{"formula": "Na10SrSi12", "sg": "I-43m", "xc": "DFT-r2SCAN", "theoretical VBM–CBM gap [eV]": 1.16}
{"formula": "Sc5MnRh6", "sg": "Immm", "xc": "DFT-r2SCAN", "total magnetic moment per atom [μB per atom]": 0.38}